[ωB97M-V/SMD//B3LYP-D4 with no outer waters] [WO3(H3SiO4)]⁻(aq), tetrahedral, singlet, ligand bound by 1 O, protonated at O ×3; ligand, in any protonation state: silicate: highest occupied molecular orbital (HOMO) energy = -10.312 eV, ε_LUMO (orbital may be diffuse) = 0.597 eV, ΔG_solv (implicit solvent) = -324.1 kJ/mol, dipole moment μ about the centre of mass = 9.89 D
[ωB97M-V/SMD//B3LYP-D4 with no outer waters] [HfF5(H2O)2]⁻(aq), pentagonal bipyramidal, S = 0: highest occupied molecular orbital (HOMO) energy = -11.881 eV, ε_LUMO (orbital may be diffuse) = 0.815 eV, ΔG_solv (implicit solvent) = -321.4 kJ/mol, dipole moment μ about the centre of mass = 5.59 D
[ωB97M-V/SMD//B3LYP-D4 with no outer waters] aqueous [Cu(C4H5NO4)(H2O)]⁻, distorted T-shaped, singlet, ligand bound by 1 amine N and 1 carboxyl O; ligand, in any protonation state: iminodiacetate: highest occupied molecular orbital (HOMO) energy = -7.960 eV, ε_LUMO (orbital may be diffuse) = 0.751 eV, ΔG_solv (implicit solvent) = -286.1 kJ/mol, dipole moment μ about the centre of mass = 9.33 D
[ωB97M-V/SMD//B3LYP-D4 with no outer waters] aqueous species Ru(NH3)3(H2O)3³⁺, geometry: octahedral, multiplicity: 2: highest occupied molecular orbital (HOMO) energy = -10.303 eV, ε_LUMO (orbital may be diffuse) = -1.591 eV, ΔG_solv (implicit solvent) = -1880.4 kJ/mol, dipole moment μ about the centre of mass = 3.96 D
[ωB97M-V/SMD//B3LYP-D4 with no outer waters] aqueous [Ru(CH3N5)(OH)2(H2O)3]⁺, octahedral, doublet, ligand bound by 1 ring N, protonated at ring N; ligand, in any protonation state: 5-aminotetrazolate: highest occupied molecular orbital (HOMO) energy = -8.803 eV, ε_LUMO (orbital may be diffuse) = -0.056 eV, ΔG_solv (implicit solvent) = -336.3 kJ/mol, dipole moment μ about the centre of mass = 6.14 D
[ωB97M-V/SMD//B3LYP-D4 with no outer waters] [Ru(C4H4NO2)(H2O)5]2+ cation in aqueous media, octahedral, doublet, ligand bound by 1 amide N; ligand, in any protonation state: succinimidate: highest occupied molecular orbital (HOMO) energy = -9.856 eV, ε_LUMO (orbital may be diffuse) = -1.448 eV, ΔG_solv (implicit solvent) = -926.0 kJ/mol, dipole moment μ about the centre of mass = 12.40 D
[ωB97M-V/SMD//B3LYP-D4 with no outer waters] [RuF(OH)(H2O)4]2+ cation in aqueous media, spin-1 octahedral complex: highest occupied molecular orbital (HOMO) energy = -11.179 eV, ε_LUMO (orbital may be diffuse) = -2.387 eV, ΔG_solv (implicit solvent) = -1095.6 kJ/mol, dipole moment μ about the centre of mass = 10.32 D
[ωB97M-V/SMD//B3LYP-D4 with no outer waters] [Al(C3H3O4)(H2O)4]2+ cation in aqueous media, octahedral, singlet, ligand bound by 2 carboxyl O, protonated at carboxyl O; ligand, in any protonation state: malonate: highest occupied molecular orbital (HOMO) energy = -10.768 eV, ε_LUMO (orbital may be diffuse) = 0.314 eV, ΔG_solv (implicit solvent) = -1015.7 kJ/mol, dipole moment μ about the centre of mass = 21.80 D
[ωB97M-V/SMD//B3LYP-D4 with no outer waters] [Fe(C2H3O2)(H2O)5]2+ cation in aqueous media, octahedral, sextet, ligand bound by 1 carboxyl O; ligand, in any protonation state: acetate: highest occupied molecular orbital (HOMO) energy = -10.932 eV, ε_LUMO (orbital may be diffuse) = -2.069 eV, ΔG_solv (implicit solvent) = -954.7 kJ/mol, dipole moment μ about the centre of mass = 16.63 D
[ωB97M-V/SMD//B3LYP-D4 with no outer waters] aqueous [ZrCl3(OH)2(H2O)]⁻, octahedral, singlet: highest occupied molecular orbital (HOMO) energy = -9.626 eV, ε_LUMO (orbital may be diffuse) = 0.581 eV, ΔG_solv (implicit solvent) = -260.1 kJ/mol, dipole moment μ about the centre of mass = 5.88 D
[ωB97M-V/SMD//B3LYP-D4 with no outer waters] [Si(C2H4NO2)2(OH)4]2− in water, octahedral, singlet, ligand bound by 2 amine N; ligand, in any protonation state: glycinate: highest occupied molecular orbital (HOMO) energy = -9.454 eV, ε_LUMO (orbital may be diffuse) = 0.862 eV, ΔG_solv (implicit solvent) = -821.3 kJ/mol, dipole moment μ about the centre of mass = 18.29 D
[ωB97M-V/SMD//B3LYP-D4 with no outer waters] aqueous [Se(OH)3]⁺, trigonal pyramidal, singlet: highest occupied molecular orbital (HOMO) energy = -12.186 eV, ε_LUMO (orbital may be diffuse) = 0.141 eV, ΔG_solv (implicit solvent) = -376.2 kJ/mol, dipole moment μ about the centre of mass = 5.84 D
[ωB97M-V/SMD//B3LYP-D4 with no outer waters] aqueous [Cu(C4H13N3)(H2O)]⁺, roughly tetrahedral, singlet, ligand bound by 3 amine N; ligand, in any protonation state: diethylenetriamine: highest occupied molecular orbital (HOMO) energy = -7.619 eV, ε_LUMO (orbital may be diffuse) = 0.722 eV, ΔG_solv (implicit solvent) = -219.6 kJ/mol, dipole moment μ about the centre of mass = 2.18 D
[ωB97M-V/SMD//B3LYP-D4 with no outer waters] [TiF3(OH)2]⁻(aq), singlet, trigonal-bipyramidal structure: highest occupied molecular orbital (HOMO) energy = -11.092 eV, ε_LUMO (orbital may be diffuse) = 0.707 eV, ΔG_solv (implicit solvent) = -252.1 kJ/mol, dipole moment μ about the centre of mass = 4.01 D
[ωB97M-V/SMD//B3LYP-D4 with no outer waters] aqueous [TiO(C2O4)(OH)2]²⁻, distorted square pyramidal, singlet, ligand bound by 2 carboxyl O; ligand, in any protonation state: oxalate: highest occupied molecular orbital (HOMO) energy = -9.718 eV, ε_LUMO (orbital may be diffuse) = 0.896 eV, ΔG_solv (implicit solvent) = -813.4 kJ/mol, dipole moment μ about the centre of mass = 3.66 D
[ωB97M-V/SMD//B3LYP-D4 with no outer waters] [SbF4(H2O)]⁻(aq), spin singlet, distorted square-pyramidal coordination: highest occupied molecular orbital (HOMO) energy = -9.657 eV, ε_LUMO (orbital may be diffuse) = 1.053 eV, ΔG_solv (implicit solvent) = -302.2 kJ/mol, dipole moment μ about the centre of mass = 9.25 D